First-principles data

We ran r2SCAN on SrPdGa2 (space group R-3m) and found that its mean Bader basin volume (Sr) is 21.0 Å³, its mean Bader basin volume (Pd) is 25.3 Å³ and its mean Bader basin volume (Ga) is 22.1 Å³.
We ran r2SCAN on Tl3ThF7 (space group No. 63) and found that its mean Bader basin volume (Tl) is 27.8 Å³, its mean Bader basin volume (Th) is 16.2 Å³ and its mean Bader basin volume (F) is 13.8 Å³.
We ran r2SCAN on Sc3Mn2RuGe3 (space group No. 38) and found that its mean Bader basin volume (Sc) is 11.3 Å³, its mean Bader basin volume (Mn) is 14.9 Å³, its mean Bader basin volume (Ru) is 20.8 Å³ and its mean Bader basin volume (Ge) is 22.9 Å³.
When LaTh3As4 (space group Cmmm) is calculated with r2SCAN+rVV10, the mean Bader basin volume (La) is 22.5 Å³, the mean Bader basin volume (Th) is 23.8 Å³ and the mean Bader basin volume (As) is 31.3 Å³.
When HfTaGe (space group No. 62) is calculated with r2SCAN, the mean Bader basin volume (Hf) is 15.2 Å³, the mean Bader basin volume (Ta) is 18.3 Å³ and the mean Bader basin volume (Ge) is 20.8 Å³.
When La2Rh4SnSb3 (space group No. 115) is calculated with r2SCAN, the mean Bader basin volume (La) is 22.4 Å³, the mean Bader basin volume (Rh) is 21.2 Å³, the mean Bader basin volume (Sn) is 20.0 Å³ and the mean Bader basin volume (Sb) is 22.5 Å³.
We ran r2SCAN+rVV10 on C10H10N2O4 (space group No. 14) and found that its mean Bader basin volume (C) is 8.1 Å³, its mean Bader basin volume (H) is 6.8 Å³, its mean Bader basin volume (O) is 14.8 Å³ and its mean Bader basin volume (N) is 21.3 Å³.
We ran r2SCAN on Sc3ZrRu (space group No. 12) and found that its mean Bader basin volume (Sc) is 15.0 Å³, its mean Bader basin volume (Zr) is 31.2 Å³ and its mean Bader basin volume (Ru) is 31.3 Å³.